DFT results

clean (110) surface of molybdenum, surface Mo atom (bonded to H and 10 Mo, and to C of the adsorbate; level with the adsorbate-free surface's top heavy atom; one of 2 alike) beside intact adsorbed RuCp2, areal coverage of 0.89 per square nanometer / PBEsol ΔSCF on r²SCAN+rVV10 geometries (remark: its lab check passed, but had no case like this; partly dissociated, with a bond stretched by over 18%) / BE(Mo 3d5/2) relative to the Fermi edge with single-line experimental calibration 227.68 eV / ΔEB(Mo 3d5/2) relative to the substrate line -0.22 eV